{"formula": "rhombohedral Pb2ZrTiO6", "sg": "R3m", "case": "Al(Pb) center, on the 3a site with 9 O neighbours at a mean 2.77 Å", "xc": "DD-RSH-CAM", "remark": "a further charge may be stable; this method missed its lab check", "highest thermodynamically stable charge state [e]": 1, "lowest stable net charge [e]": 0.00}
{"formula": "fluorinated α-Al2O3(0001), with 10.2 F per nm²", "case": "reaction AlBr3* → Al vacancy + AlBr3(g) at a top Al atom (originally bonded to 3 F and 3 O), in a rebuilt form of the surface, 1.37 nm² cell", "xc": "r2SCAN+rVV10", "remark": "not checked against measurements; a state may be metastable; the starting site has a lower form; the surface has many rebuilt forms, and lower ones may exist", "etch product desorption energy [eV]": 4.28}
{"formula": "Ge(100)-(2×1), with one OH and one H on each dimer, and every OH on the same side of the row", "case": "band of the Ge-O stretch of O bonded to Ge and Hf (mixed with the Hf-O stretch of O bonded to Ge and Hf; one mode per cell) at the reacting site after the step O-H* + Hf(NEtMe)4 → O-Hf(NEtMe)3* + HNEtMe, 1.3 nm² cell", "xc": "GGA-PBEsol", "remark": "not checked against measurements; the product may have lower forms", "out-of-plane IR intensity per cell [km/mol]": 190}
{"formula": "gaseous RuO2(OH)", "case": "name: hydroxodioxoruthenium", "xc": "PBE0-D3(BJ)//ωB97X-D3(BJ)", "E_elec(S = 3/2) − E_elec(S = 1/2) [eV]": 0.34}
{"formula": "SiH2 adsorbed on bare W(110)", "case": "coverage 0.88 per nm², reacted: split into Si (on W) and 2 × H (on W), 2 Si-H bonds opened", "xc": "RPBE", "remark": "the same calculation in r2SCAN+rVV10 missed its lab check; other products may be lower", "energy of reactive adsorption from the gas phase, negative for exothermic adsorption [eV]": -4.59}
{"formula": "diamond (C)", "case": "As(C) center, charge 0, spin 1/2, about C3v symmetry, nucleus: C with 3 C at 1.52 Å and 1 As at 1.79 Å, 1.79 Å from the atom with the most spin", "xc": "r2SCAN on HSE06 geometries", "remark": "the cell is far too small for this state; in a test radical the isotropic part was over 25% off the all-electron value", "isotropic HFCC for ¹³C [MHz]": 72.3, "¹³C anisotropic hyperfine parameter b (A∥ = a + 2b) [MHz]": 1.68}
{"formula": "Li–In pair (neutral atoms, isolated)", "case": "lowest electronic state found, head-on collision, by centre-of-mass energy", "xc": "scalar-relativistic PBE0", "remark": "not checked against measurements", "r_min(E = 1000 eV) [Å]": 0.330, "r_min(E = 3000 eV) [Å]": 0.1975}
{"formula": "gas-phase silylation Ru(Me-amd)2(CO)2 + Si2H6 → Ru(Me-amd)(SiH3)(CO)2 + SiH3N(C(CH3)(NCH3))(CH3)", "case": "Me-amd: N,N'-dimethylacetamidinate", "xc": "transition-state theory with Eckart tunneling on ωB97M-V//ωB97X-D3(BJ)", "remark": "not checked against measurements", "log10 of the bimolecular rate constant in cm³/(molecule·s) at 100 °C (high-pressure limit)": -31.2, "log10 of the bimolecular rate constant in cm³/(molecule·s) at 200 °C (high-pressure limit)": -28.0, "log10 of the bimolecular rate constant in cm³/(molecule·s) at 300 °C (high-pressure limit)": -25.9, "log10 of the bimolecular rate constant in cm³/(molecule·s) at 400 °C (high-pressure limit)": -24.4}
{"formula": "aqueous conversion of [Zn(C5H7O2)(OH)(H2O)3] (octahedral, singlet, ligand bound by 2 carbonyl O) to [Zn(C5H7O2)(OH)(H2O)] (tetrahedral, singlet, ligand bound by 2 carbonyl O)", "case": "balanced by liquid water; ligand, in any protonation state: acetylacetonate", "xc": "PBE0-D3(BJ)/SMD//B3LYP-D4 with no outer waters", "remark": "not checked against measurements", "change in standard Gibbs free energy at 25 °C [kJ/mol]": -22.4}
{"formula": "orthorhombic YNiAl2", "sg": "Cmcm", "case": "r2SCAN structure, axes a < c < b", "xc": "HSE", "ballistic-limit conductance per cross-sectional area, current crossing the (001) plane [×10¹⁵ S/m²]": 0.303, "ballistic-limit conductance per cross-sectional area, current crossing the (100) plane [×10¹⁵ S/m²]": 0.526, "ballistic-limit conductance per cross-sectional area, current crossing the (010) plane [×10¹⁵ S/m²]": 0.349, "ballistic-limit conductance per cross-sectional area, current crossing the (110) plane [×10¹⁵ S/m²]": 0.521, "ballistic-limit conductance per cross-sectional area, current crossing the (101) plane [×10¹⁵ S/m²]": 0.484, "ballistic-limit conductance per cross-sectional area, current crossing the (011) plane [×10¹⁵ S/m²]": 0.364}
{"formula": "near-interface Ge dangling bond (back bonds: 2 Ge, 1 O) in GeO2 on Ge(001)", "case": "0.9 Å into the Ge from interface 1, total charge +1, reaction: Ge-H + H in a bond of the channel → bare Ge + H2", "xc": "HSE", "remark": "one path at one site in one model; more than one step, with one saddle converged; not checked against measurements", "transition-state energy relative to the isolated neutral dangling bond, gas-phase H2 and a hole at the Ge valence-band maximum [eV]": 1.47}
{"formula": "gaseous Mo(CO)(PF3)", "case": "name: carbonyl(trifluorophosphine)molybdenum", "xc": "B2GP-PLYP-D3(BJ)//ωB97X-D3(BJ)", "remark": "not checked against measurements; a ground state's spin is unsure", "vertical ionization potential [eV]": 7.77, "adiabatic ionization energy [eV]": 7.07, "VEA [eV]": 1.21, "EA (adiabatic) [eV]": 1.61}
{"formula": "Hf on free-standing graphene with a 21.8° tilt GB (5-7 defects)", "case": "where it lands, in a periodic sheet of 96 atoms", "xc": "r2SCAN+rVV10", "work function of the atom-bearing side [eV]": 4.16}
{"formula": "gaseous Sc(NH2)", "case": "name: amidoscandium", "xc": "PBE0-D3(BJ)//ωB97X-D3(BJ)", "Eel(S = 1) − Eel(S = 0) [eV]": 0.16}
{"formula": "isolated slab with 6 metal-atom layers built from bulk P21/c ZrO2 in the (010) orientation", "case": "with 1 H2O taken up on each face per 27 Å² cell", "xc": "HSE06 on r2SCAN+rVV10 geometries", "remark": "not checked against measurements; sensitive to the arrangement of H; the k-mesh can miss a band edge", "surface ionization potential on the side where the vacuum level lies higher [eV]": 7.88, "lower of the two faces' vacuum levels minus the valence band edge energy [eV]": 7.60, "electron affinity of the surface with the higher vacuum level [eV]": 2.44, "electron affinity (E_vac − EC), lower-E_vac surface [eV]": 2.17, "calculated VBM–CBM gap (counting any surface states) [eV]": 5.4}
{"formula": "SiI2CH3 surface species on an WSi2(112) slab (tetragonal, Si-terminated)", "xc": "RPBE//rev-vdW-DF2", "remark": "the same calculation in rev-vdW-DF2 missed its lab check", "formation energy referenced to gas-phase CH4, SiH4, HI and H2 [eV]": -1.53}
{"formula": "Nb5 cluster on Ru(0001)", "case": "lowest flat-lying form", "xc": "r2SCAN+rVV10", "minimum Nb-Nb interatomic distance in the cluster [Å]": 2.75, "shortest distance to a surface Ru atom [Å]": 2.34, "cluster net charge from Bader analysis [e]": 3.07, "Hirshfeld net spin population N↑ − N↓ of the cluster [Bohr magnetons]": 0.0, "E_adh (vs. isolated cluster at its as-adsorbed geometry, positive if bound) [eV]": 23.30}
{"formula": "WF6 adsorption on fluorinated monoclinic HfO2(001), bridging F coverage 7.6 nm⁻²", "case": "coverage 0.95 per nm², intact", "xc": "r2SCAN+rVV10", "remark": "one of several forms of this termination; the surface is metastable, as it has a lower form", "shortest F(adsorbate)-Hf(surface) bond length [Å]": 2.19, "shortest W(adsorbate)-O(surface) bond length [Å]": 1.88, "largest change in W–F bond distance upon adsorption [Å]": 0.287}
{"formula": "HfF4 on O-capped TiN(111), one full O layer on the next layer's N sites", "case": "coverage 1.08 per nm², intact", "xc": "r2SCAN+rVV10", "remark": "partly dissociated, with a bond stretched by over 18%; an idealized termination; at best metastable, as a reacted form is lower in r2SCAN+rVV10; a bond of the surface opens", "Q_Bader(adsorbate), net [e]": -0.01, "change in surface work function due to the adsorbate [eV]": 0.07}
{"formula": "breaking of the Si-O bond in a cluster model of SiGe oxide, Si(OH)3-OGe(OH)3, on reaction with HF in the aqueous phase", "case": "3 further explicit waters, etchant at 1 mol/L, associative path", "xc": "ωB97M-V/SMD//B3LYP-D4", "remark": "this method missed its lab check; the change with temperature is unreliable", "Δ‡G at 80 °C (greatest increase from the reactants or any preceding local minimum) [kJ/mol]": 59.3, "log10 of the Eyring rate constant per bond (s⁻¹) at 80 °C and 1 M etchant": 4.1}
{"formula": "low-density amorphous InGaZnO4 (4.75 g/cm³)", "case": "In atom (bonded to 5 O; 3.50 Å from the defect) at interstitial H (charge -1; as H on metal; nearest metals In at 1.8 Å, Ga at 2.8 Å, In at 3.1 Å, In at 3.1 Å and Zn at 3.2 Å)", "xc": "LAK on r2SCAN geometries", "remark": "such values missed their lab check, which had only other elements; a learned potential made the glass; usually not the lowest form at this charge", "C_Q(¹¹⁵In) [MHz]": 256}
{"formula": "hexagonal La2O3", "sg": "P-3m1", "case": "V(La) center, charge -2, spin 1/2, about Cs symmetry, nucleus: La with 7 O at 2.30 to 2.96 Å, 2.86 Å from the atom with the most spin, mean of 2 alike", "xc": "HSE", "remark": "this charge is never the stable one; the state is in doubt; the isotropic part lacks core polarization", "¹³⁹La A-tensor principal component (smallest in magnitude) [MHz]": -22.3, "principal ¹³⁹La hyperfine coupling of second-largest magnitude [MHz]": -23.1, "¹³⁹La A-tensor principal component (largest in magnitude) [MHz]": -29.1}
{"formula": "In-doped Ge (Fd-3m, 3.4×10²⁰ cm⁻³, 0.781 at.% substitutional In)", "case": "periodic array of neutral dopants, at the undoped r2SCAN lattice, no spin-orbit coupling, conduction band edge taken at L", "xc": "r²SCAN", "remark": "not checked against measurements", "impurity potential seen by holes 0.28 eV from EV at a crystal momentum transfer of 0.48 Å⁻¹ (rms matrix element × V_cell) [eV Å³]": 81}
{"formula": "cubic ZnSe", "sg": "F-43m", "case": "γ-line for a rigid shift of 1/6[11-2] on the (111) plane, in the glide set, with 10×10²⁰ free holes per cm³", "xc": "r²SCAN", "magnitude of the slip displacement vector [Å]": 2.313}